Calculated properties

1. hydroxylated β-Ga2O3(010) (terminal OH: 5.8 nm⁻², bridging OH: 5.8 nm⁻²) after 11.6 OH → Cl substitutions per nm², reaction OH(surface) + 1/2 Cl2(g) → Cl(surface) + 1/2 O2(g) + 1/2 H2(g), 1.37 nm² cell: HSE06//r2SCAN+rVV10 (remark: not checked against measurements; a rebuilt layer, which a real surface needn't reach) avg. reaction energy, zero to current coverage 1.61 eV
2. wurtzite AlN alloyed with La at 8.33% of the cation sites, (0001) film at 0% biaxial strain, one quasi-random Al44La4N48 cell, single domain: GGA-PBEsol (remark: not checked against measurements) elastic stiffness constant C11 313 GPa, elastic stiffness constant C12 132 GPa, elastic stiffness constant C13 108 GPa, elastic stiffness constant C33 310 GPa, elastic stiffness constant C44 89 GPa
3. amorphous SiO2 with a surface OH concentration of 4.1 per nm², reaction O-H* + O-Ru(C5H5)* → (O)2Ru* + CpH (later ligand exchange; following O-H* + RuCp2 → O-Ru(C5H5)* + CpH; the grafted Ru is bonded to one O and one OH of the surface), 1.45 nm² cell: rev-vdW-DF2//r2SCAN+rVV10 (remark: not checked against measurements; may be largely strain; one patch of a glass that a learned potential made) energy change of reaction, final state = separated products 4.05 eV, reaction energy to the adsorbed products, before desorption 0.71 eV, energy of desorption of the gaseous product 3.34 eV
4. hydrogen interstitial (H_i) in a-In-Sn-Zn-O with In:Sn:Zn = 3:1:2, 145-atom sample no. 1: DD-PBE0 (remark: a learned potential made the glass; the activation energy is too high, to judge by measurements) effective long-range hopping barrier with the deepest site as energy zero, charge +1 1.26 eV
5. two-layer SnSe2 with antiparallel alignment and atomic planes ordered AbC AcB from bottom to top, at -4% biaxial strain, sites lettered from the bottom, anions in capitals: HSE06 on r2SCAN+rVV10 geometries (remark: not checked against measurements) VBM with respect to the top-side vacuum level (at 0.20 of the way from Γ to M) -6.041 eV, layer-projected weight of the valence band maximum (VBM) on layer 1 from the bottom 55 %, layer-projected weight of the valence band maximum (VBM) on layer 2 from the bottom 45 %, EC(M) − E_vac,top -4.938 eV, layer 1 character of the conduction-band minimum (bottom layer = 1) 41 %, layer 2 character of the conduction-band minimum (bottom layer = 1) 59 %
6. bilayer of H-WSTe (S-W-Te from the bottom) on MoSe2 in AbA AcA stacking, sites lettered from the bottom, anions in capitals, strained to a common lattice: LDA (remark: not checked against measurements) total energy referenced to the AbA BaB-stacked structure 71.27 meV per unit cell, van der Waals gap (distance between facing atomic planes) 3.649 Å, potential step (top vacuum minus bottom vacuum) 1343.3 mV
7. solid Al(C7H11N2)(Me)2 (C7H11N2 has SMILES CN(C)Cc1ccc[n-]1), molecular crystal, space group P21/c, 4 formula units per primitive cell: r2SCAN-D4//rev-vdW-DF2 (remark: the same calculation in rev-vdW-DF2 missed its lab check on differences between like compounds) E_sub (no ZPE or thermal corrections) 92.5 kJ/mol, heat of sublimation at 298 K (approximated as static energy − 2RT) 87.5 kJ/mol, ΔE_disp (D4 part of the static sublimation energy) 49.9 kJ/mol
8. W(110) (clean surface), reaction HfCl4 → HfCl3* + Cl* at a full inhibitor layer of 1-hexene (bound by BuCHCH2 → C6H11* + ½ H2; 3.4 per nm²), less one molecule per cell,, 1.48 nm² cell: r2SCAN+rVV10 (remark: not checked against measurements; the inhibitors move aside, over an unknown barrier) energy of the adsorbed products relative to the separated reactants -1.52 eV
9. Nb on Al's site in a stack of amorphous Al2O3 between Mo(110) electrodes, 2.4 Å from the electrode's outer plane at interface 1, at a site bonded to 4 O, 8.9×10¹³ per cm²: LAK (remark: one site in one model; includes another atom's leaving its site; includes a wider rearrangement of the stack; only its sign was checked against measurements) change in electron barrier height, ΔΦB,n (positive = higher EWF) -0.06 eV
10. amorphous Ga-Zn-O with Ga:Zn = 1:1, O atom (bonded to 2 Ga and 2 Zn at 1.87 to 2.12 Å), defect-free, quenched sample 1: r²SCAN (remark: such values missed their lab check; a learned potential made the glass) nuclear quadrupole coupling constant C_Q of ¹⁷O -3.47 MHz, asymmetry parameter of the nuclear quadrupole interaction 0.22
11. zirconium at the Σ7 (321)[-111] symmetric tilt grain boundary in body-centered cubic molybdenum, one solute atom per 0.93 nm²: GGA-PBEsol (remark: the same calculation in r2SCAN missed its lab check) E_seg,min (from a bulk Mo substitutional site, negative if bound) -0.89 eV
12. gas-phase dissociative ionization e⁻ + BCl(OEt) → B(OEt)⁺ + Cl + 2 e⁻: r2SCAN-D4//ωB97X-D3(BJ) (remark: not checked against measurements) Eth (thermochemical, 0 K) 11.99 eV
13. sapphire (Al2O3), complex formed by C substituting for O and a vacant O site, in the lowest form on its migration path: HSE (remark: a rival form or path lies close; not checked against measurements) relaxation volume (charge state -2, electron reservoir at the VBM) 10.2 Å^3, charge-state -2 relaxation volume, Fermi level pinned to the conduction band edge -6.2 Å^3
14. amorphous In-Ga-O with In:Ga = 1:1, In atom (neighbours O at 2.14, 2.15, 2.16, 2.18, 2.18 and 2.24 Å; nearest metal Ga at 3.04 Å; 4.72 Å from the defect) at an O vacancy (charge +1; the missing O was bonded to 2 In and 1 Ga; nearest metals Ga at 1.7 Å, In at 1.9 Å, In at 2.7 Å, Ga at 3.1 Å and Ga at 3.2 Å): r²SCAN (remark: a learned potential made the glass; this form is never the stable one in HSE06) l = 0 component of the spin population in the atom's PAW augmentation sphere 0.002 electrons, atomic p spin population (PAW sphere) 0.002 electrons, local d spin magnetization in the PAW sphere 0.001 electrons
15. gas-phase dissociative electron attachment e⁻ + LaCp3 → LaCp2 + Cp⁻: r2SCAN-D4//ωB97X-D3(BJ) (remark: not checked against measurements) Eth (thermochemical, 0 K) 2.28 eV
16. the gas-phase dissociation CF3CF=CHF⁻ → CHF=CF + CF3⁻, parent molecule: (Z)-1,2,3,3,3-pentafluoropropene: ωB97M-V//ωB97X-D3(BJ) (remark: not checked against measurements; the ion is twisted about the double bond; the ion is at best metastable) dissociation energy at 0 K 2.90 eV
17. SiCl3I adsorbed on Si-terminated tetragonal MoSi2(112): detailed balance with unit sticking on r2SCAN+rVV10//rev-vdW-DF2 (remark: the same calculation in rev-vdW-DF2 missed its lab check on binding energies) log10 k_des(200 °C) in s⁻¹ 11.6, log10 k_des(300 °C) in s⁻¹ 12.4, log10 k_des(400 °C) in s⁻¹ 13.0
18. removal of one fluorine atom from an isolated Si2F6 molecule to leave SiF3SiF2, parent molecule: hexafluorodisilane: B2GP-PLYP-D3(BJ)//ωB97X-D3(BJ) (remark: not checked against measurements) energy required to break the bond at T = 0 K 6.78 eV
19. amorphous In-Zn-O with In:Zn = 1:1, In atom (neighbours O at 2.13, 2.14, 2.15, 2.21, 2.23 and 2.40 Å; nearest metal Zn at 3.01 Å; 3.5 Å from the defect) at an O vacancy (charge +1; the missing O was bonded to 3 In; nearest metals In at 1.9 Å, In at 2.1 Å, In at 2.7 Å, Zn at 3.0 Å and Zn at 3.3 Å): r²SCAN (remark: a learned potential made the glass; this form is never the stable one in HSE06) l = 0 component of the spin population in the atom's PAW augmentation sphere -0.001 electrons, atomic p spin population (PAW sphere) -0.001 electrons, local d spin magnetization in the PAW sphere 0.000 electrons
20. initially bare cubic TaN(100), after adsorbing 7.8 Cl per nm², 0.77 nm² cell: RPBE//r2SCAN+rVV10 (remark: r2SCAN+rVV10's magnetism here may be an artefact; the starting surface has a lower form) vacuum level relative to the Fermi level 5.71 eV, ΔWF vs. unmodified surface 2.77 eV
21. a free-standing (110) film of 6 cation layers cut from tetragonal (P42/nmc) Hf0.5Zr0.5O2, indexed on a 3.6 × 3.6 × 5.2 Å cell, Hf and Zr in alternate planes, bare: HSE06 on r2SCAN+rVV10 geometries (remark: not checked against measurements; it may have no barrier to the lower form; only metastable) surface energy σ (mean of both faces) 1.81 J/m^2, ΔE vs. bulk monoclinic (P21/c) 618.8 meV per cation, absolute vacuum-level difference between the two surfaces 0.01 eV
22. Ti (P6_3/mmc), H interstitial defect, under 1 bar of H2, if no compound forms: r²SCAN (remark: beyond the dilute limit, so only a formal value) log₁₀ solubility of H (H/host atomic ratio) at 100 °C 3.8, log₁₀ solubility of H (H/host atomic ratio) at 400 °C 0.6, log₁₀ solubility of H (H/host atomic ratio) at 800 °C -0.8
23. AlN(10-10), with one NH2 on each top Al and one H on each top N, band of the symmetric N-H stretch of weakly hydrogen-bonded NH2 bonded to Al (3 modes per cell) at the reacting site after the step N-H* + HfCl4 → N-HfCl3* + HCl, 0.9 nm² cell: GGA-PBEsol (remark: not checked against measurements; the product may have lower forms) out-of-plane IR intensity per cell 15 km/mol
24. C (Fd-3m), Mn interstitial defect, charge +1, no free-carrier scattering: HSE06 (partly with r2SCAN force constants) + T-matrix and Boltzmann transport (remark: the same calculation in r2SCAN missed its lab check on dopants that give free carriers; rough, as it's largely extrapolated to long waves; from a small supercell, whose images affect the defect strongly) lattice thermal conductivity κL (300 K, 1e21 defects/cm³) 95.3 W/m·K
25. a-InGaZnO (In:Ga:Zn = 1:3:6), O atom (bonded to 4 Zn; to 3 Zn without the defect; 3.11 Å from the defect) at an O vacancy holding two H (charge 0; as two H on metals; the missing O was bonded to 1 Ga and 3 Zn; nearest metals Zn at 2.0 Å, Zn at 2.1 Å, Ga at 2.6 Å, Zn at 2.8 Å and Zn at 3.3 Å): r²SCAN (remark: not checked against measurements; a learned potential made the glass; with the core hole its sign may differ) O 1s binding energy shift without final-state effects, relative to the O average in the defect-free film -0.22 eV, initial-state oxygen 1s core-electron binding energy minus that of the same atom without the defect 0.10 eV
26. the gas-phase dissociative ionization e⁻ + CF3CHFCHF2 → CHF2CHCF3⁺ (rearranged) + F + 2 e⁻, parent molecule: 1,1,1,2,3,3-hexafluoropropane: CCSD(T)//ωB97X-D3(BJ) Eth (thermochemical, 0 K) 13.81 eV
27. oxidation of the Si–C bond in low-k OSG (modeled as a Si(OH)3-CH3 cluster) by H2SO5 in water, 3 further explicit waters, etchant at 1 mol/L, its parts already together, multistep oxidation: r2SCAN-D4/SMD//B3LYP-D4 (remark: this method missed its lab check) ΔG‡(25 °C, largest rise from reactants or any earlier minimum) 101.8 kJ/mol, log10 of the per-bond transition state theory rate in s⁻¹ at 25 °C with 1 M preformed etchant complex -5.0
28. the aqueous cleavage of the Si-O bond of Si(OH)3-OSiH3 (a cluster model of SiO2) by water, 2 further explicit waters, in pure water, associative path: ωB97M-V/SMD//B3LYP-D4 (remark: this method missed its lab check; the change with temperature is unreliable) ΔG‡(80 °C, largest rise from reactants or any earlier minimum) 106.8 kJ/mol, decadic logarithm of the Eyring–Polanyi rate per bond in s⁻¹ at 80 °C in neat water -2.9, ΔG‡(160 °C, largest rise from reactants or any earlier minimum) 123.7 kJ/mol, decadic logarithm of the Eyring–Polanyi rate per bond in s⁻¹ at 160 °C in neat water -2.0
29. the gas-phase dissociative electron attachment e⁻ + HfF(OH)3 → Hf(OH)3⁻ + F: PBE0-D3(BJ)//ωB97X-D3(BJ) (remark: not checked against measurements) Eth (thermochemical, 0 K) 6.34 eV
30. gas-phase reaction Ru(PhEt)(C4H6) → Ru(C4H6) + PhEt, C4H6: butadiene, PhEt: ethylbenzene: PBE0-D3(BJ) shortest Ru-C distance to the leaving ligand in the reactant 2.190 Å, longest Ru-C bond length to the leaving ligand in the reactant 2.229 Å, overall Wiberg-Mayer bond order between the leaving ligand and the rest of the complex 1.85, Bader charge of the leaving ligand in the reactant -0.18 e, De (frozen fragment geometries) 344 kJ/mol
31. fluorine-passivated wurtzite ZnO(10-10) with 11.9 fluorine atoms per nm², reaction Zn* + 2 F* + 2 HI(g) → Zn vacancy + ZnI2(g) + 2 HF(g) at a top Zn atom (originally bonded to 4 F and 1 O), 1.34 nm² cell: r2SCAN+rVV10 (remark: this method missed its lab check on which materials etch; the surface is metastable, as it has a lower form) overall ΔE per removed atom 0.93 eV
32. low-density a-InGaZnO4 (ρ = 5.53 g/cm³), O atom (bonded to 2 In and 1 Ga; 3.79 Å from the defect) at an O vacancy holding one H (charge -1; as H on metal; the missing O was bonded to 4 In; nearest metals In at 1.9 Å, In at 2.0 Å, In at 2.5 Å, In at 2.7 Å and Ga at 3.6 Å): HSE06 on r2SCAN geometries (remark: such values missed their lab check; a learned potential made the glass; metals trap two of the electrons, and in HSE06 such forms are almost never as stable as charge +1; includes a lasting rearrangement of the glass) nuclear quadrupole coupling constant C_Q of ¹⁷O 6.94 MHz